First-principles data

We ran r2SCAN on r2SCAN+rVV10 geometries on an O atom (bonded to C; O-C 1.13 Å) of intact adsorbed Mo(CO)6 on bare β-Ga2O3(010) (coverage 0.73 per nm²) (remark: the surface is metastable, as it has a lower form; less sure, as electrons probably drifted into a level that the hole pulls down) and found that its Bader charge of O with the core hole (hole charge included) is -0.66 e and its extra electrons in the adsorbate's Bader volumes with the core hole relative to the ground state (overestimate of charge transfer) is 0.27. When the reaction Hf-O + H2S → Hf-SH + H-O of one molecule with one Hf-O bond in HfSiO4 in the amorphous state (for one 2.09 Å Hf–O bond chosen for its low-energy transition state, attacked Hf coordinated by 6 O, leaving O by 3 Hf, Hf–O–Hf angles 97° and 151° to that bond) is calculated with r2SCAN on r2SCAN+rVV10 geometries (remark: barely checked against measurements; a learned potential made the glass; other bonds change too; probably about 0.2 eV too low, to judge by coupled cluster on molecules; the search is unsure in glasses with a metal; the attacked bond doesn't fully break), the relative TS energy ΔETS (w.r.t. the gas-phase reactant and guest-free glass) is 0.15 eV and the activation energy Ea from the lowest-energy pre-reaction state at the bond is 0.81 eV. We ran LC-ωPBE-D3(BJ)/SMD//B3LYP-D4 on F⁻ attack on a ScCl2(H2O)-NHSc(OH)2(H2O) cluster representing ScN with Sc–N bond rupture in aqueous medium (3 additional explicit water molecules, 1 M etchant, pathway in which the metal first binds the incoming group) (remark: this method missed its lab check; the metal has fewer neighbors than in many solids, so may react far more easily than its film; the metal may hold too few waters; ωB97M-V's barriers on metals are below measured ones; forms with a further bridge, which can be much lower, were left out) and found that its Gibbs free energy barrier at 25 °C (largest rise from the reactants or any preceding minimum) is 59.1 kJ mol⁻¹ and its log10 of the reaction rate per bond in 1/s from the Eyring equation at 25 °C with 1 M etchant is 2.4. We ran PBEsol ΔSCF on r2SCAN+rVV10 geometries on a surface Hf atom (bonded to 5 O and F, and to Cl of the adsorbate; 3.2 Å below the adsorbate-free surface's top heavy atom) beside reacted HCl (split into Cl (on Hf) and H (on O)) on amorphous HfO2 with 6.7 F atoms/nm² (adsorbed at an areal density of 0.84/nm²) (remark: its lab check passed, but had no case like this; one small patch, and a learned potential made the glass; the surface is metastable, as it has a lower form; its calibration, in a metal, may not carry over; other products may be lower; less sure for a transition metal in a compound) and found that its BE(Hf 4f7/2) relative to E_vac of the surface prior to adsorption (single-line experimental calibration) is 22.01 eV. We ran r²SCAN on Al_Ga-N_i in hexagonal gallium(III) nitride (charge +3, C3v symmetry, atom: the defect's N, with 1 N and 1 Al as neighbours) and found that its ∠N–N–Al is 180 °. When the band of the up-and-down vibration of H bonded to three Rh (one mode per cell) at the reacting site before the step C5H5* + H* → CpH (earlier: CpH dissociates at a bond to H) on bare Rh(111) (1.0 nm² cell) is calculated with rev-vdW-DF2 (remark: such values missed their lab check in r2SCAN+rVV10), the harmonic vibrational frequency is 1104 cm⁻¹. We ran PBEsol ΔSCF on r2SCAN+rVV10 geometries on a Ta atom (in C8H24N4Ta; bonded to 4 N, and to O of the surface) of the adsorbed product of the step O-H* + Ta(NMe2)5 → O-Ta(NMe2)4* + HNMe2 on TiO2(001) (anatase, hydroxylated, terminal OH at 4.7 nm⁻²) (adsorbed at an areal density of 0.78/nm²) (remark: its lab check passed, but had no case like this; the real surface's full reconstruction is left out; its calibration, in a metal, may not carry over; the product may have lower forms; less sure for a transition metal in a compound) and found that its BE(Ta 4f7/2) relative to E_vac of the surface prior to adsorption (single-line experimental calibration) is 29.96 eV. When the surface reaction HCOOH(ads) → COOH(ads) + H(ads) on Ru(10-15) precovered with 1.8 ethylcyclopentadienyl groups per nm² (1.69 nm² of surface per periodic cell) is calculated with rev-vdW-DF2 (remark: this method missed its lab check on clean surfaces' barriers; any barrier to entering the layer is left out; the saddle is mainly another motion than the bond's breaking), the transition-state energy referenced to the vapour-phase reactant is -1.17 eV. When the reaction AlCpCl2* → AlCpCl* + Cl* on Al/Cu-terminated θ-CuAl2(101) is calculated with r2SCAN+rVV10//rev-vdW-DF2 (remark: this method puts whole depositions too far uphill), the reaction energy at infinite separation of the adsorbed species is 0.04 eV. We ran r²SCAN on a Ga atom (bonded to 4 O; 3.65 Å from the defect) at an O vacancy (charge 0; the missing O was bonded to 1 In and 2 Ga; nearest metals Ga at 1.5 Å, Ga at 1.7 Å, In at 2.2 Å, Ga at 3.5 Å and Ga at 3.6 Å) in amorphous In-Ga-O with In:Ga = 1:5 (remark: not checked against measurements; a learned potential made the glass; with the core hole its sign may differ) and found that its ΔEB(Ga 1s, initial state) with respect to the pristine-film Ga average is 0.07 eV and its initial-state Ga 1s core-level binding energy shift relative to the same atom in the defect-free structure is 0.06 eV. We ran r2SCAN+rVV10 on the band of the O-H stretch of hydrogen-bonded OH bonded to Si (the higher in wavenumber of 2 such; one mode per cell) at the reacting site before the step O-Mo(NMe2)3* → O-MoH(NMe2)2* + MeN=CH2 (earlier: Mo(NMe2)4 binds at O-H and loses NMe2 as HNMe2) on α-cristobalite SiO2(101) with 4.9 single silanols per nm² (1.6 nm² cell) (remark: not checked against measurements) and found that its out-of-plane IR intensity per cell is 14 km/mol. We ran transition-state theory with Eckart tunneling on r2SCAN-D4//ωB97X-D3(BJ) on the gas-phase protolysis SiHCl3 + CH3CH2OH → SiHCl2OCH2CH3 + HCl (remark: the same calculation in ωB97M-V missed its lab check on rates; part of the path wasn't followed, so the barrier may be higher) and found that its log₁₀[k∞(100 °C)/(cm³ molec⁻¹ s⁻¹)] is -20.4, its log₁₀[k∞(200 °C)/(cm³ molec⁻¹ s⁻¹)] is -19.2, its log₁₀[k∞(300 °C)/(cm³ molec⁻¹ s⁻¹)] is -18.5 and its log₁₀[k∞(400 °C)/(cm³ molec⁻¹ s⁻¹)] is -17.9. When B_Si-N_O in sinoite (disilicon dinitride oxide) (q = 0, S = 1, approximate C1 symmetry) is calculated with PBEsol on HSE06 geometries, the summed spin population Σρ(B) is -0.02 electrons, the summed spin population Σρ(N) is 1.93 electrons, the summed spin population Σρ(O) is 0.04 electrons and the summed spin population Σρ(Si) is 0.04 electrons. When a Zn atom (neighbours O at 1.94, 1.94, 1.98, 2.05 and 2.50 Å; nearest metal Ga at 2.78 Å) in In-Ga-Zn oxide (amorphous, 2:1:3 metal atomic ratio) (defect-free, melt-quenched sample 4) is calculated with r²SCAN (remark: not checked against measurements; a learned potential made the glass), the ΔEB(Zn 1s, initial state) with respect to the pristine-film Zn average is 0.07 eV. When the TaN(111)/Cu(111) contact (N-terminated rock-salt TaN, fcc Cu) (written bottom/top, 9:13 surface unit cells matched, mismatch strain up to 1.2%, each crystal twisted by 14° from the previous one (close-packed rows)) is calculated with r²SCAN (remark: this method missed its lab check; an idealized interface; a layer is distorted or partly rebuilt; counted to the lower form of the bare face), the Wad (Cu on TaN) is 1.37 J/m^2. When gaseous AsBr3 (name: arsenic tribromide) is calculated with binary-encounter-Bethe (BEB) theory on G0W0 levels//ωB97X-D3(BJ) (remark: not checked against measurements), the rate coefficient for ionization by electron impact (Maxwell–Boltzmann distribution, k_BT_e = 2 eV) is 5.7e-16 m³/s, the rate coefficient for ionization by electron impact (Maxwell–Boltzmann distribution, k_BT_e = 3 eV) is 4.7e-15 m³/s, the rate coefficient for ionization by electron impact (Maxwell–Boltzmann distribution, k_BT_e = 5 eV) is 2.9e-14 m³/s and the rate coefficient for ionization by electron impact (Maxwell–Boltzmann distribution, k_BT_e = 10 eV) is 1.4e-13 m³/s. We ran HSE06 + one-dimensional multiphonon theory on Ge_Si-N_i in diamond cubic silicon (M_tot = 0 μ_B at q = +1, M_tot = 1 μ_B at q = 0) (remark: from an extrapolated curve; depends on where the coupling is taken; such values missed their lab check badly, and real capture can be far faster) and found that its direct MPE hole capture cross section at 300 K (initial charge 0) is 2.5e-19 cm², its direct MPE hole capture cross section at 150 K (initial charge 0) is 3.3e-20 cm², its direct MPE hole capture cross section at 450 K (initial charge 0) is 1e-18 cm², its direct multiphonon rate coefficient for hole capture at T = 300 K into the defect with initial charge q = 0 is 3.9e-12 cm³/s and its local Arrhenius activation energy of the cross-section for capturing a hole at charge 0, near 300 K is 0.09 eV. We ran optB86b-vdW on r2SCAN geometries on a Co_Ir center in tetragonal IrO2 (iridium dioxide) (space group P42/mnm) (remark: not checked against measurements) and found that its dissolution energy of Co with elemental bulk Co and Ir as reference states is -0.45 eV. We ran HSE06 on r2SCAN geometries on an extra Ir atom in amorphous SrTiO3 (charge +3, Fermi level at mid-gap, mean over cells' lowest sites) (remark: not checked against measurements; a learned potential made the glass) and found that its E_sol (ref. free Ir atom) is -4.24 eV. We ran r2SCAN-D4//rev-vdW-DF2 on solid Ru(C7H9O2)3 (C7H9O2 has SMILES CC(=O)C1=C([O-])CCC1) (molecular solid, P21/c, 4 f.u. per primitive cell, assumed isostructural with the aluminum analogue) (remark: the same calculation in rev-vdW-DF2 missed its lab check on differences between like compounds) and found that its magnitude of the static lattice energy (vibrations neglected) is 174.9 kJ mol⁻¹, its enthalpy of sublimation at 298 K, estimated as the static sublimation energy minus 2RT is 169.9 kJ mol⁻¹ and its dispersion component (D4) of the static energy of sublimation is 107.5 kJ mol⁻¹. When mixed 1/2⟨111⟩ dislocation (character angle 71°) with an F interstitial in cubic Ta (tantalum metal) (space group Im-3m) (slip vector 1/2⟨111⟩ on (110), line sense along ⟨111⟩, one defect per 8.5 Å of dislocation length) is calculated with PBEsol (remark: the same calculation in r2SCAN missed its lab check), the segregation energy to the dislocation, sign chosen so that positive means attraction is 0.89 eV. When S in place of one Si atom in the top plane of the Si/Ti-terminated Ti5Si3(0001) surface is calculated with r2SCAN+rVV10 on rescaled rev-vdW-DF2 geometries (remark: the same calculation in rev-vdW-DF2 missed its lab check on pure metals; the slab may have a lower magnetic state; reference state: not fully relaxed), the E_segr from a like site at 5.1 Å depth to this site (negative if exothermic) is -1.49 eV. We ran r2SCAN + harmonic transition-state theory on a near-interfacial As-centered dangling bond (back-bond atoms: 2 Ga) in Al2O3-covered, As-terminated GaAs(001) (0.7 Å into the GaAs from interface 1, the upper As-terminated (001) face of GaAs against Al2O3, total charge 0, reaction: among the atoms of As-H + H2O, a step that breaks As-H and O-H and forms As-As, Al-O and H-H) (remark: one path at one site in one model; a more direct path may be much lower; only H's modes are counted; no tunnelling; not checked against measurements) and found that its KIE (kH/kD) of the forward reaction at 125 °C is 3.9, its KIE (kH/kD) of the forward reaction at 400 °C is 2.4, its ratio of reverse rate constants for H and D, kr(H)/kr(D), at 125 °C is 2.4 and its ratio of reverse rate constants for H and D, kr(H)/kr(D), at 400 °C is 2.2. We ran PBEsol ΔSCF on r2SCAN geometries on Te_P-V_Ga in zincblende gallium(III) phosphide (charge -2, atom: P with 3 Ga at 2.31 to 2.32 Å, 2.2 Å from the defect) (remark: such values missed their lab check, which had only other elements; one k-point can split like atoms by about 0.3 eV) and found that its P 2p binding energy shift with respect to the pristine bulk is -1.27 eV.